{"compound": "BiSc3S2Te4", "space_group": "R3m", "method": "r²SCAN+D3(BJ)-ATM", "orientationally averaged effective hole mass (harmonic average) [m0]": 0.319}
{"compound": "BaCaAuGa", "space_group": "R3m", "method": "PET-OMAD-S (machine-learned potential)", "ΔHf [eV/atom]": -0.52}
{"compound": "LiScAuGa", "space_group": "F-43m", "system": "on the lattice of LiScAuAl", "method": "MS2", "calculated direct band gap [eV]": 1.172}
{"compound": "potassium calcium yttrium fluoride KCaYF6", "space_group": "P-6", "method": "GGA-PBEsol", "polycrystalline transverse sound velocity [km s⁻¹]": 3.068, "elastic-constant Debye temperature TD [K]": 433.2}
{"compound": "Pb2ClF5", "space_group": "I4mm", "method": "r²SCAN", "electron effective mass [m0]": 0.54}
{"compound": "ZrNbW4", "space_group": "F-43m", "method": "r²SCAN", "cell length a [Å]": 7.553, "theoretical density [g/cm^3]": 14.18, "⟨dNN⟩ [Å]": 2.822}
{"compound": "Rb2CsKAg4S4", "space_group": "C2/m", "system": "(100) biaxial strain, ε = +1%", "method": "CHGNet 0.3.0 (machine-learned potential)", "remark": "without LO-TO splitting", "highest-frequency Γ mode without LO–TO splitting [1/cm]": 190}
{"compound": "Ag2CdSiS2Se2", "space_group": "Fmm2", "method": "PET-OMat-S (machine-learned potential)", "ΔHf [eV/atom]": -0.40}
{"compound": "CsRbCaH4", "space_group": "I4mm", "method": "r²SCAN", "wavenumber of the lowest-lying optical phonon at the Brillouin zone centre (negative if imaginary) [1/cm]": 53.79, "relative permittivity εr (electronic contribution, averaged over directions)": 2.907, "directionally averaged long-wavelength refractive index": 1.705, "double refraction (ne − no)": -0.014}
{"compound": "intermetallic VW", "space_group": "Fd-3m", "method": "r²SCAN", "cell volume per atom [A^3/atom]": 14.6}
{"compound": "rubidium lithium bismuth chloride RbLi2BiCl6", "space_group": "R-3", "method": "GGA-PBEsol", "elastic stiffness constant C33 [GPa]": 22.96, "elastic stiffness constant C44 [GPa]": 5.19, "Poisson's ratio νH in the Hill approximation": 0.284, "longitudinal wave speed cL in a polycrystal [km s⁻¹]": 2.914, "polycrystalline transverse sound velocity [km s⁻¹]": 1.600, "elastic-constant Debye temperature TD [K]": 172.2}
{"compound": "In5P4As", "space_group": "R3m", "method": "HSE", "remark": "doubtful: it includes the strain energy of another functional's geometry", "ΔHf [eV/atom]": -0.33}